{"compound": "dehydrated surface of amorphous SiO₂ with strained, exposed silicon sites and free OH groups at 1.4 nm⁻²", "system": "band of the Si-O stretch of O bonded to Hf and Si (mixed with the Hf-O stretch of O bonded to Hf and Si; one mode per cell) at the reacting site after the step O-H* + HfCl4 → O-HfCl3* + HCl, supercell cross-section 1.5 nm²", "method": "r2SCAN+rVV10", "remark": "one small patch, and a learned potential made the glass; the product may have lower forms", "assigned motion's contribution to the vibrational band [%]": 66}